Computed values

DFT-LDA run on InTe, sheet finished: ionization energy = 5.66 eV
LAK run on B2PN, two-dimensional (2D) nanosheet finished: ionization energy = 5.08 eV
GGA-PBEsol run on ordered Zr0.5Ti0.5S3, two-dimensional (2D) nanosheet, under an in-plane biaxial strain of +4.5% (remark: doubtful) finished: ionization energy = 5.86 eV
r²SCAN run on ZrSSe, two-dimensional (2D) nanosheet (remark: doubtful) finished: ionization energy = 6.28 eV
r²SCAN run on Ba5SnO6, two-dimensional (2D) nanosheet, cell parameters taken from Pb5SnO6 (remark: doubtful) finished: ionization energy = 1.26 eV
HSE06@PBE run on GeSe, two-dimensional (2D) nanosheet finished: ionization energy = 4.78 eV
PW91 run on TlBr, sheet, +0.8% biaxial strain in its plane finished: ionization energy = 5.52 eV
r²SCAN run on Hf2Sn2TeS3Se4, sheet, +2% biaxial strain in its plane finished: ionization energy = 6.31 eV
GGA-PBEsol run on Bi2InSbTe6, two-dimensional (2D) nanosheet (remark: doubtful) finished: ionization energy = 5.09 eV
GGA-PBE run on ZrS2, two-dimensional (2D) nanosheet finished: ionization energy = 6.47 eV
HSE03 run on InGaS2, sheet (remark: doubtful) finished: ionization energy = 6.67 eV
HSEsol run on CdF2, sheet, +3.2% uniaxial strain along a shortest lattice vector finished: ionization energy = 10.30 eV
DFT-LDA run on SnSSe, two-dimensional (2D) nanosheet finished: ionization energy = 6.29 eV
GGA-PBEsol run on BiSbSe3, two-dimensional (2D) nanosheet, uniaxial ε = -1% along the shortest lattice translation finished: ionization energy = 5.57 eV
PBE+D3(BJ) run on Sb2Te3, two-dimensional (2D) nanosheet, under an in-plane biaxial strain of +3% finished: ionization energy = 5.10 eV
rev-vdW-DF2 run on PtPdS4, two-dimensional (2D) nanosheet, under an in-plane biaxial strain of -1.5% finished: ionization energy = 6.14 eV
r²SCAN run on ordered Cd0.5Zn0.5Cl2, two-dimensional (2D) nanosheet, under an in-plane biaxial strain of +2% finished: ionization energy = 8.34 eV
GGA-PBE run on SnBrI, two-dimensional (2D) nanosheet, cell parameters taken from PbBrI (remark: doubtful) finished: ionization energy = 6.47 eV
GGA-PBE run on Pb3GeSSe2Te, two-dimensional (2D) nanosheet (remark: doubtful) finished: ionization energy = 4.61 eV
GGA-PBE run on GeBiSbS4, two-dimensional (2D) nanosheet (remark: doubtful) finished: ionization energy = 5.74 eV
PW91 run on In3AlGa2Se6, sheet, +2.4% biaxial strain in its plane (remark: doubtful) finished: ionization energy = 5.78 eV
HSE06@PBE run on W2MoS5Se, two-dimensional (2D) nanosheet, uniaxial ε = -1% along the shortest lattice translation (remark: doubtful) finished: ionization energy = 5.94 eV
GGA-PBEsol run on MoSeTe, two-dimensional (2D) nanosheet (remark: doubtful) finished: ionization energy = 5.55 eV
HSE06@PBE run on SnCdO2, two-dimensional (2D) nanosheet (remark: doubtful) finished: ionization energy = 4.49 eV